RPBE gives the antiperovskite Ni3CdN(1 0 0) surface an adsorption energy of O by RPBE of 0.69 eV.